Computed values

Formula  System  Method  Remark  Δ$_{r}$E for separately adsorbed species [eV]
Al(Me-amd)(C$_{2}$H$_{5}$)$_{2}$* → Al(C$_{2}$H$_{5}$)$_{2}$* + Me-amd* on Al/Ni-terminated NiAl(110)  Me-amd: N,N'-dimethylacetamidinate  rev-vdW-DF2  this method puts whole depositions too far uphill  0.12